First-principles data

r²SCAN predicts that the Ti-Fe compound TiFe5 (F-43m) has a mean specific surface energy of the Wulff polyhedron of 2.50 J/m2, a flatness of the equilibrium crystal shape of 1, an elongation ratio of the Wulff shape of 1, a Wulff shape sphericity Ψ of 0.98 and an E_f of a 5 nm nanoparticle of 0.139 eV per atom. r²SCAN predicts that ScHf (Pmma) has a mean specific surface energy of the Wulff polyhedron of 1.62 J/m2, a proportion of the equilibrium particle surface occupied by the dominant facet type of 26 %, a flatness of the equilibrium crystal shape of 1.069, an elongation ratio of the Wulff shape of 1.05, a Wulff shape sphericity Ψ of 0.96 and an E_f of a 5 nm nanoparticle of 0.339 eV per atom. r2SCAN+U+rVV10 predicts that zinc manganese chloride (ZnMnCl4) (Cmcm) (remark: with most of the surface rearranged) has a mean specific surface energy of the Wulff polyhedron of 0.25 J/m2, a proportion of the equilibrium particle surface occupied by the dominant facet type of 48 %, a flatness of the equilibrium crystal shape of 1.404, an elongation ratio of the Wulff shape of 1.13, a Wulff shape sphericity Ψ of 0.90 and an E_f of a 5 nm nanoparticle of -1.419 eV per atom. r²SCAN gives hafnium copper germanide (HfCuGe) (Pnma) a mean specific surface energy of the Wulff polyhedron of 1.698 J/m2, a proportion of the equilibrium particle surface occupied by the dominant facet type of 30 %, a flatness of the equilibrium crystal shape of 1.03, an elongation ratio of the Wulff shape of 1.02, a Wulff shape sphericity Ψ of 0.95 and an E_f of a 5 nm nanoparticle of -0.323 eV per atom. r2SCAN+rVV10 predicts that the Sr-In-Al compound Sr3In3Al (Imm2) has a mean specific surface energy of the Wulff polyhedron of 0.663 J/m2, a proportion of the equilibrium particle surface occupied by the dominant facet type of 34 %, a flatness of the equilibrium crystal shape of 1.3, an elongation ratio of the Wulff shape of 1.2, a Wulff shape sphericity Ψ of 0.89 and an E_f of a 5 nm nanoparticle of -0.306 eV per atom. r²SCAN gives calcium yttrium sulfide (Ca3Y4S8) (R-3m) a mean specific surface energy of the Wulff polyhedron of 0.599 J/m2, a proportion of the equilibrium particle surface occupied by the dominant facet type of 99 %, a flatness of the equilibrium crystal shape of 1, an elongation ratio of the Wulff shape of 1.01, a Wulff shape sphericity Ψ of 0.81 and an E_f of a 5 nm nanoparticle of -2.265 eV per atom. r²SCAN gives the Zr-Co-Zn compound Zr2Co2Zn (P4/mbm) a mean specific surface energy of the Wulff polyhedron of 1.81 J/m2, a proportion of the equilibrium particle surface occupied by the dominant facet type of 40 %, a flatness of the equilibrium crystal shape of 1, an elongation ratio of the Wulff shape of 1, a Wulff shape sphericity Ψ of 0.96 and an E_f of a 5 nm nanoparticle of -0.001 eV per atom. r²SCAN predicts that Hf3MoCu2 (Cmmm) has a mean specific surface energy of the Wulff polyhedron of 2.021 J/m2, a flatness of the equilibrium crystal shape of 1.08, an elongation ratio of the Wulff shape of 1.03, a Wulff shape sphericity Ψ of 0.95 and an E_f of a 5 nm nanoparticle of 0.159 eV per atom. r²SCAN predicts that the Ca-Bi compound Ca2Bi (I4/mmm) has a mean specific surface energy of the Wulff polyhedron of 0.58 J/m2, a proportion of the equilibrium particle surface occupied by the dominant facet type of 31 %, a flatness of the equilibrium crystal shape of 1.127, an elongation ratio of the Wulff shape of 1, a Wulff shape sphericity Ψ of 0.92 and an E_f of a 5 nm nanoparticle of -0.776 eV per atom. r²SCAN predicts that C15b Laves phase MgCu4Sn has a mean specific surface energy of the Wulff polyhedron of 1.397 J/m2, a flatness of the equilibrium crystal shape of 1, an elongation ratio of the Wulff shape of 1, a Wulff shape sphericity Ψ of 0.99 and an E_f of a 5 nm nanoparticle of 0.033 eV per atom. r²SCAN gives MgAl2GeN4 (Pmn21) a mean specific surface energy of the Wulff polyhedron of 2.32 J/m2, a flatness of the equilibrium crystal shape of 1.05 and an E_f of a 5 nm nanoparticle of -0.969 eV per atom. r2SCAN+rVV10 gives magnesium zinc selenide (Mg4ZnSe5) (Cmc21) a mean specific surface energy of the Wulff polyhedron of 0.64 J/m2, a proportion of the equilibrium particle surface occupied by the dominant facet type of 16 %, a flatness of the equilibrium crystal shape of 1.045 and an E_f of a 5 nm nanoparticle of -1.190 eV per atom. PBEsol gives rutile-type ruthenium dioxide (face: (0 0 1)) a mean specific surface energy of the Wulff polyhedron of 1.44 J/m2, a proportion of the equilibrium particle surface occupied by the dominant facet type of 49 %, a flatness of the equilibrium crystal shape of 1, an elongation ratio of the Wulff shape of 1.05, a Wulff shape sphericity Ψ of 0.91 and an E_f of a 5 nm nanoparticle of -0.987 eV per atom. r²SCAN gives iron gallium silicide (Fe5Ga2Si) (P4/mmm) a mean specific surface energy of the Wulff polyhedron of 1.53 J/m2, a proportion of the equilibrium particle surface occupied by the dominant facet type of 35 %, a flatness of the equilibrium crystal shape of 1, an elongation ratio of the Wulff shape of 1.082, a Wulff shape sphericity Ψ of 0.94 and an E_f of a 5 nm nanoparticle of 0.117 eV per atom. r²SCAN predicts that Sc3Se4 (C2/m) has a mean specific surface energy of the Wulff polyhedron of 0.47 J/m2, a proportion of the equilibrium particle surface occupied by the dominant facet type of 60 %, a flatness of the equilibrium crystal shape of 1.13, an elongation ratio of the Wulff shape of 1.05, a Wulff shape sphericity Ψ of 0.84 and an E_f of a 5 nm nanoparticle of -1.869 eV per atom. r²SCAN predicts that titanium chromium carbide (Ti2Cr2C3) (R-3m) has a mean specific surface energy of the Wulff polyhedron of 1.772 J/m2, a flatness of the equilibrium crystal shape of 1.25, an elongation ratio of the Wulff shape of 1 and an E_f of a 5 nm nanoparticle of -0.388 eV per atom.